formula, symmetry, case, method, result
LaCH, C2/m, -, DFT-r2SCAN, reflectance (450 nm) 10 %; reflectance (550 nm) 46 %; reflectance (633 nm) 50 %; reflectance (650 nm) 50 %
LiCuGeF6, P-31c, -, DFT-r2SCAN, nearest neighbours (Ge–F) 1.81 Å; nearest neighbours (Li–F) 2.01 Å; nearest neighbours (Cu–F) 2.24 Å
Ti2IrAu2, Cmmm, Ir-193 Mossbauer data, DFT-r2SCAN, isomer shift against Ir metal (Ir) 1.37 mm/s
Sm2Zn6Ge3, P-62m, -, DFT-r2SCAN, permittivity at 633 nm (ε1) 18; permittivity at 633 nm (ε2) 40
VO2Te, C2/m, -, r2SCAN+U+rVV10, bulk modulus 60 GPa
Ca5Al5Bi, P-6m2, -, DFT-r2SCAN, mean Bader charge (Ca) 1.29 e; mean Bader charge (Al) -0.88 e; mean Bader charge (Bi) -2.06 e
Tl3Sr2US6, C2/m, -, r2SCAN+rVV10, nearest neighbours (U–S) 2.62 Å; nearest neighbours (Sr–S) 2.96 Å; nearest neighbours (Tl–S) 3.12 Å
Rb2Ga(IO3)6, R-3, -, DFT-r2SCAN, net moment 0.03 μB/atom